Computed values

Compound, Theory, Remark, Result
BAs (110) (F-43m) covered by Mg₃Sb₂ (10-11) (P-3m1), r²SCAN+rVV10 with HSE06 band edges, -, valence band offset (Mg₃Sb₂ relative to BAs) -0.00139 eV; conduction band offset (Mg₃Sb₂ relative to BAs) -1.24 eV
F-43m CuCl(110) on R-3c LaAlO3(11-20), r²SCAN+rVV10 with HSE06 band edges, -, valence band offset (CuCl relative to LaAlO₃) 2.13 eV; conduction band offset (CuCl relative to LaAlO₃) -0.751 eV
"P63/mmc InSe(0001) on F-43m BeTe(110), fit 3", r²SCAN+rVV10 with HSE06 band edges, -, valence band offset (InSe relative to BeTe) -0.170 eV; conduction band offset (InSe relative to BeTe) -1.43 eV
Si (111) (Fd-3m) covered by PtS₂ (0001) (P-3m1), r²SCAN+rVV10 with HSE06 band edges, -, valence band offset (PtS₂ relative to Si) 0.177 eV; conduction band offset (PtS₂ relative to Si) 0.261 eV
Pa-3 MgTe2(110) on Cmc21 BaZnF4(010), r²SCAN+rVV10 with HSE06 band edges, -, valence band offset (MgTe₂ relative to BaZnF₄) 5.01 eV; conduction band offset (MgTe₂ relative to BaZnF₄) -0.417 eV
ZrOS (110) (P2₁3) covered by Bi₂Al₄O₉ (100) (Pbam), r²SCAN+rVV10 with HSE06 band edges, -, valence band offset (Bi₂Al₄O₉ relative to ZrOS) 0.108 eV; conduction band offset (Bi₂Al₄O₉ relative to ZrOS) 0.485 eV
P63/mmc MoS2(0001) on R-3m Ba3P2O8(0001), r²SCAN+rVV10 with HSE06 band edges, -, valence band offset (MoS₂ relative to Ba₃P₂O₈) -0.00894 eV; conduction band offset (MoS₂ relative to Ba₃P₂O₈) -5.62 eV
Immm Na2PtO2(011) on I-42d AgAlS2(101), r²SCAN+rVV10 with HSE06 band edges, -, valence band offset (Na₂PtO₂ relative to AgAlS₂) 1.47 eV; conduction band offset (Na₂PtO₂ relative to AgAlS₂) 1.47 eV
"Pnma GeSe(100) on P21/m Bi2In4S9(001), fit 2", r²SCAN+rVV10 with HSE06 band edges, -, valence band offset (GeSe relative to Bi₂In₄S₉) 1.39 eV; conduction band offset (GeSe relative to Bi₂In₄S₉) 0.416 eV
PbS (100) (Fm-3m) covered by As₂Te₃ (100) (C2/m), r²SCAN+rVV10 with HSE06 band edges, -, valence band offset (As₂Te₃ relative to PbS) -0.406 eV; conduction band offset (As₂Te₃ relative to PbS) -0.185 eV
Ba₂MgWO₆ (100) (Fm-3m) covered by BaMg₂Bi₂ (0001) (P-3m1), r²SCAN+rVV10 with HSE06 band edges, -, valence band offset (BaMg₂Bi₂ relative to Ba₂MgWO₆) 4.31 eV; conduction band offset (BaMg₂Bi₂ relative to Ba₂MgWO₆) 0.595 eV
MgO (100) (Fm-3m) covered by InGaSb₂ (001) (P-4m2) [zincblende (100)], r²SCAN+rVV10 with HSE06 band edges, -, valence band offset (InGaSb₂ relative to MgO) 3.06 eV; conduction band offset (InGaSb₂ relative to MgO) -3.52 eV
CaZn₂As₂ (10-11) (P-3m1) covered by Ge₃N₄ (10-10) (P31c), r²SCAN+rVV10 with HSE06 band edges, -, valence band offset (Ge₃N₄ relative to CaZn₂As₂) -2.05 eV; conduction band offset (Ge₃N₄ relative to CaZn₂As₂) 0.560 eV
NiF₂ (101) (P4₂/mnm) covered by La₂Pd₂O₅ (110) (P4₂/m), r²SCAN+rVV10 with HSE06 band edges, -, valence band offset (La₂Pd₂O₅ relative to NiF₂) 2.43 eV; conduction band offset (La₂Pd₂O₅ relative to NiF₂) -0.702 eV
Fd-3m Gd2Ti2O7(110) on I-42d CuGaS2(110), r²SCAN+rVV10 with HSE06 band edges, 4f levels left out, valence band offset (Gd₂Ti₂O₇ relative to CuGaS₂) -2.39 eV; conduction band offset (Gd₂Ti₂O₇ relative to CuGaS₂) -0.0835 eV
Al₂O₃ (11-23) (R-3c) covered by PrN (100) (Fm-3m), r²SCAN+rVV10 with HSE06 band edges, 4f levels left out, valence band offset (PrN relative to Al₂O₃) 3.29 eV; conduction band offset (PrN relative to Al₂O₃) -4.49 eV